Within DFT-PBE, Cs2AgGaCl6 [#164] (remark: without LO-TO splitting) is found to have an ω_max(Γ) of 259 cm^-1.
Pt3NiSi4 [P21/m] was studied in SevenNet-0 (machine-learned potential) (remark: without LO-TO splitting), where its ω_max(Γ) equals 366 cm^-1.
Within DFT-PBEsol, HfZrZn [I4mm] (remark: without LO-TO splitting) is found to have an ω_max(Γ) of 190 cm^-1.
Within MACE-MPA-0+D3(BJ) (machine-learned potential), ZrSnS4 [P2/m] (remark: without LO-TO splitting) is found to have an ω_max(Γ) of 323 cm^-1.
HfTiNi2Sn2 [#31] was studied in PET-OMat-S (machine-learned potential) (remark: without LO-TO splitting), where its ω_max(Γ) equals 259 cm^-1.
IrMoO5 [#38] was studied in PET-OMAD-S (machine-learned potential) (remark: without LO-TO splitting), where its ω_max(Γ) equals 893 cm^-1.
Within DFT-PBE, CdZn4STe4 [Imm2] (remark: without LO-TO splitting) is found to have an ω_max(Γ) of 283 cm^-1.
Co4HfZrSi4 [#12] was studied in PET-OMat-S (machine-learned potential) (remark: without LO-TO splitting), where its ω_max(Γ) equals 498 cm^-1.
Hf2ZrTi2S10 [#5] was studied in MACE-MPA-0+D3(BJ) (machine-learned potential) (remark: without LO-TO splitting), where its ω_max(Γ) equals 340 cm^-1.
Within PBE+D3, Mg2CdHg2S5 [#119] (remark: without LO-TO splitting) is found to have an ω_max(Γ) of 365 cm^-1.
FePd [#166] was studied in DFT-PBEsol (remark: without LO-TO splitting), where its ω_max(Γ) equals 251 cm^-1.
NbSiC2 [#160] was studied in DFT-PBE (remark: without LO-TO splitting), where its ω_max(Γ) equals 685 cm^-1.
Within PET-MAD-S 1.6 (machine-learned potential), TiVGe2Si2 [#22] (remark: without LO-TO splitting) is found to have an ω_max(Γ) of 370 cm^-1.
Within PET-MAD-S 1.6 (machine-learned potential), WRuO4 [#65] (remark: without LO-TO splitting) is found to have an ω_max(Γ) of 718 cm^-1.
Within SevenNet-0+D3(BJ) (machine-learned potential), InAl2PAs2 [#8] (remark: without LO-TO splitting) is found to have an ω_max(Γ) of 400 cm^-1.
Ta2W2Mo [#42] was studied in PET-MAD-S 1.6 (machine-learned potential) (remark: without LO-TO splitting), where its ω_max(Γ) equals 197 cm^-1.
Within DFT-PBEsol, KCuS2 [Cmcm] (remark: without LO-TO splitting) is found to have an ω_max(Γ) of 405 cm^-1.
Within MACE-MPA-0 (machine-learned potential), Sr2HfTiO6 [I4/m] (remark: without LO-TO splitting) is found to have an ω_max(Γ) of 795 cm^-1.
Within PET-OMat-S+D3(BJ) (machine-learned potential), Be3ZnS2Te2 [#160] (remark: without LO-TO splitting) is found to have an ω_max(Γ) of 619 cm^-1.
TlSbPBr [#160] was studied in PET-OMat-S (machine-learned potential) (remark: without LO-TO splitting), where its ω_max(Γ) equals 289 cm^-1.
Within DFT-PBEsol, VWN2 [#44] (remark: without LO-TO splitting) is found to have an ω_max(Γ) of 653 cm^-1.
NaAlAsI [Fmmm] was studied in DFT-PBE (remark: without LO-TO splitting), where its ω_max(Γ) equals 377 cm^-1.
Within PET-OMat-S (machine-learned potential), CdMn3Te4 [P-3m1] (remark: not the ground state; without LO-TO splitting) is found to have an ω_max(Γ) of 147 cm^-1.
Within DFT-PBE, RbKGeF6 [#156] (remark: without LO-TO splitting) is found to have an ω_max(Γ) of 557 cm^-1.
Ni3In2Bi2 [C2/m] was studied in SevenNet-0 (machine-learned potential) (remark: without LO-TO splitting), where its ω_max(Γ) equals 194 cm^-1.
Within rigid-ion Morse (force field), Al4GeO8 [#12] (remark: without LO-TO splitting) is found to have an ω_max(Γ) of 954 cm^-1.
Within PET-MAD-S 1.6 (machine-learned potential), SnGe2STe2 [#8] (remark: without LO-TO splitting) is found to have an ω_max(Γ) of 223 cm^-1.
Cd2Hg2SeTe3 [#156] was studied in DFT-PBEsol (remark: without LO-TO splitting), where its ω_max(Γ) equals 167 cm^-1.
TiNbRu2 [#123] was studied in DFT-PBEsol (remark: without LO-TO splitting), where its ω_max(Γ) equals 298 cm^-1.
CoAl2 [#139] was studied in DFT-r2SCAN (remark: without LO-TO splitting), where its ω_max(Γ) equals 475 cm^-1.
Within DFT-PBEsol, Mg2SnSiN4 [#82] (remark: without LO-TO splitting) is found to have an ω_max(Γ) of 767 cm^-1.
Pb5S2Se3 [#12] was studied in PET-OMAD-S (machine-learned potential) (remark: without LO-TO splitting), where its ω_max(Γ) equals 189 cm^-1.